Calculated properties

compound, system, method, remark, quadrupole coupling C_Q of ¹¹⁵In [MHz], field-gradient asymmetry η
low-density non-crystalline InGaZnO₄ (mass density 5.24 g/cm³), "In atom (with a share of the trapped electrons; neighbours O at 2.10, 2.12 and 2.15 Å; nearest metal Ga at 2.60 Å; 4.62 Å from the defect) at interstitial H (charge -1; as a hydroxyl; nearest metals Ga at 2.5 Å, In at 2.6 Å, In at 2.8 Å, In at 2.8 Å and In at 3.1 Å)", DFT-r2SCAN, "such values missed their lab check, which had only other elements; a learned potential made the glass; metals trap two of the electrons, and in HSE06 such forms are almost never as stable as charge +1", -329, 0.82